{"formula": "MoZrN2", "sg": "No. 148", "xc": "PBEsol", "density of states within about 0.4 eV of the Fermi level [states/eV per atom]": 0.311}
{"formula": "Fr2PoCl4Br2", "sg": "I4/mmm", "case": "(100) surface, 7.7 Å film", "xc": "HSE06", "computed band gap [eV]": 4.15}
{"formula": "Pt7ZrSi2(100) slab", "sg": "No. 139", "case": "slab thickness = 6.0 Å", "xc": "HSE06", "remark": "doubtful: it includes the strain energy of another functional's geometry", "surface energy [J/m2]": 2.06}
{"formula": "Nb4Ru", "sg": "P-1", "case": "neutral H interstitial, 35-atom cell, Ru-rich", "xc": "PET-OMAD-S (machine-learned potential)", "formation energy [eV]": -0.23}